Q: What does GGA-PBEsol give for AuInSn2 (P-6m2)?
A: The density of states within about 0.4 eV of the Fermi level is 0.443 states/eV per atom.

Q: What does DFT-LDA give for a neutral Si antisite on the C site (Si$_{\mathrm{C}}$) in Ge$_{4}$Si$_{3}$C (No. 160) (32-site supercell)?
A: The density of states within about 0.4 eV of the Fermi level is 0.118 states/eV per atom.

Q: What does GGA-PBE give for ZrNbN$_{2}$ (No. 187)?
A: The density of states within about 0.4 eV of the Fermi level is 0.390 states/eV per atom.

Q: What does GGA-PBEsol give for a neutral vacancy on the Hf sublattice (V$_{\mathrm{Hf}}$) in TaNb$_{2}$HfC$_{3}$ (No. 160) (28-site supercell)?
A: The density of states within about 0.4 eV of the Fermi level is 0.414 states/eV per atom.